According to PBEsol, LiCrO2 (C2/m) has a mean Li-site bond distance (CN = 2) of 2.058 angstrom.
At the HSE06 level, ordered Rb₀.₅Li₀.₅AgSe (C2/m) shows a mean Li-site bond distance (CN = 2) of 2.414 angstrom.